Simulation summary

| formula | symmetry | case | method | result | experiment |
|---|---|---|---|---|---|
| CoIn2SiO6 | R3 | - | CHGNet 0.3.0 (machine-learned potential) | V/N 11.0 Å^3/atom | - |
| CePt₄In | F-43m | -1% biaxial strain parallel to (001) | HSE06 hybrid DFT | theoretical electronic band gap 0.00 eV | unstrained CePt4In (cubic, F-43m): band gap 0 eV (a metal, no gap) |